- Cs2TlCa2Cl7 (space group I4/mmm): r²SCAN+rVV10 shifted to the HSE06 gap refractive index in the long-wavelength limit 1.69, ε∞ 2.86, optical constant n at 589 nm 1.72, birefringence in the long-wavelength limit 0.004, Δn at 589 nm 0.004, constringence 38